Calculated properties

Task: estimate the DFT (PBEsol) result for the (10-10) surface of 1T-LiTiS2 (space group P-3m1) (11.7 Å film).
Answer: work function φ 4.59 eV

Task: estimate the LAK result for AlPb (space group P4/mmm).
Answer: volume 26.3 Å^3/atom

Q: What does PET-OMat-S+D3(BJ) (machine-learned potential) give for ZnCd2S3 (space group Cmc21)?
A: The alloy formation enthalpy from the P63mc parent compounds ZnS and CdS is 3.100 meV/atom.

Q: What does DFT (PBE) give for the In2GaAlN4 (010) surface (space group Cm) (t_film = 5.0 Å)?
A: The CBM depth below vacuum is 4.58 eV.

Q: What does WC give for the (11-20) surface of CaCd2As2 (space group P-3m1) (6.6 Å film)?
A: The ionization potential (IP) is 4.30 eV.

Task: estimate the r²SCAN+D3(BJ)-ATM+SOC result for the Mo (110) surface (t_film = 4.5 Å).
Answer: DOS within ~0.2 eV of EF 0.974 states/eV per atom

Task: estimate the HSE06 hybrid DFT result for CsCNS (space group Pnma).
Answer: theoretical largest Eg near the Fermi energy 5.528 eV and theoretical gap between the highest occupied and lowest unoccupied levels 5.528 eV

Q: What does PBE0 give for the YSc2N3 (010) surface (space group C2/m) (t_film = 14.8 Å)?
A: The ionization potential (IP) is 3.61 eV.

Task: estimate the DFT (PBE) result for Ge substituting for Al (next to 6 Al and 6 Ta) in Ti3Ta3Al2C4 (space group P3m1) (1 in 8).
Answer: DOS within ~0.4 eV of EF 0.332 states/eV per atom

Q: What does PET-OMat-S (machine-learned potential) give for ordered NiGe0.5Si0.5 (space group P21)?
A: The formation energy from the elements is -0.26 eV atom⁻¹.

Q: What does DFT-LDA give for the MnSn2 (101) surface (space group I4/mcm) (t_film = 4.1 Å)?
A: The work function φ is 4.51 eV.

Q: What does HSE06@PBE give for a sheet of MoSeTe (space group P-3m1) (thickness of 4 layers)?
A: The CBM depth below vacuum is 3.40 eV.